1. AgNCO in P21/m, As substituting for Ag, 1 in 8: HSE06 hybrid DFT (remark: doubtful) computed largest Eg near the Fermi energy 1.520 eV
2. SrLaIr2Ge4 in Amm2, (010) surface, 6.6 Å film: optB88-vdW DOS within ~0.2 eV of EF 0.691 states/eV per atom
3. NbRu6Ta2Ti3 in No. 42: HSE06 hybrid DFT DOS within ~0.4 eV of EF 0.686 states/eV per atom
4. Cl4MgTl2 in No. 12: HSE06 hybrid DFT a 13.24 angstrom, cell length b 3.877 angstrom, c lattice constant 8.374 angstrom, ρ_calc 4.850 g/cc, avg. NN distance rNN 2.685 angstrom, conventional-cell β 113.7 degrees
5. Ag5Sn in Cmmm, (100) surface, 4.2 Å film: r2SCAN meta-GGA DOS within ~0.2 eV of EF 0.351 states/eV per atom
6. AgSn5 in No. 69, neutral vacancy on the Ag sublattice, supercell of 24 atoms, under silver-rich conditions: DFT-LDA (remark: doubtful: it includes the strain energy of another functional's geometry) formation enthalpy 0.21 eV
7. AlCu2InO4 in No. 44, Ga substituting for In, substitution level 1/4: PBE0-1/3 computed largest Eg near the Fermi energy 4.255 eV, computed gap between the highest occupied and lowest unoccupied levels 4.255 eV
8. PdPtGe in P4/nmm, neutral O interstitial, 24-atom cell: MVS DOS within ~0.4 eV of EF 0.206 states/eV per atom
9. SrCa5SeTe5 in Cm: PET-MAD-S 1.6+D3(BJ) (machine-learned potential) formation energy per atom -2.04 eV/atom
10. Al5As4In3Sb4 in No. 8: HISS+SOC mean atomic volume 28.3 Å³/atom
11. Nb9Ta2(001) surface in No. 12, film 18.6 angstroms in thickness: HSEsol (remark: doubtful: it includes the strain energy of another functional's geometry) surface energy per unit area 2.85 J/m2
12. CaIrY in No. 216: PET-MAD-S 1.6+D3(BJ) (machine-learned potential) bulk modulus 68 GPa